Computed values

With detailed balance with unit sticking on r2SCAN+rVV10//rev-vdW-DF2, we obtain for AlCp adsorbed on Al/Cu-terminated θ-CuAl2(101) (remark: the same calculation in rev-vdW-DF2 missed its lab check on binding energies) a log₁₀ of the desorption rate coefficient in s⁻¹ at 200 °C of -4.6, a log₁₀ of the desorption rate coefficient in s⁻¹ at 300 °C of -1.1 and a log₁₀ of the desorption rate coefficient in s⁻¹ at 400 °C of 1.3.
Calculations on Al(C₂H₅)₂F on Al-terminated Ni₂Al₃(10-11) with detailed balance with unit sticking on optB88-vdW//rev-vdW-DF2 (remark: the same calculation in rev-vdW-DF2 missed its lab check on binding energies) yield a log₁₀ of the desorption rate coefficient in s⁻¹ at 200 °C of -3.1, a log₁₀ of the desorption rate coefficient in s⁻¹ at 300 °C of 0.5 and a log₁₀ of the desorption rate coefficient in s⁻¹ at 400 °C of 3.0.
With detailed balance with unit sticking on optB88-vdW//rev-vdW-DF2, we obtain for Ir(CF3COCHCOCF3)(CO)₂ adsorbed on Ir(100) (hfac: hexafluoroacetylacetonate) (remark: the same calculation in rev-vdW-DF2 missed its lab check on binding energies) a log₁₀ of the desorption rate coefficient in s⁻¹ at 200 °C of -18.3, a log₁₀ of the desorption rate coefficient in s⁻¹ at 300 °C of -11.9 and a log₁₀ of the desorption rate coefficient in s⁻¹ at 400 °C of -7.4.
Calculations on Al(N(CH3)2)Cl2 adsorbed on Al-terminated NiAl(100) with detailed balance with unit sticking on optB88-vdW//rev-vdW-DF2 (remark: the same calculation in rev-vdW-DF2 missed its lab check on binding energies) yield a log₁₀ of the desorption rate coefficient in s⁻¹ at 200 °C of -14.7, a log₁₀ of the desorption rate coefficient in s⁻¹ at 300 °C of -9.0 and a log₁₀ of the desorption rate coefficient in s⁻¹ at 400 °C of -5.0.
With detailed balance with unit sticking on r2SCAN+rVV10//rev-vdW-DF2, we obtain for adsorbed atomic I on Si-terminated Mo₅Si₃(110) (remark: the same calculation in rev-vdW-DF2 missed its lab check on binding energies) a log₁₀ of the desorption rate coefficient in s⁻¹ at 200 °C of -18.9, a log₁₀ of the desorption rate coefficient in s⁻¹ at 300 °C of -13.1 and a log₁₀ of the desorption rate coefficient in s⁻¹ at 400 °C of -9.1.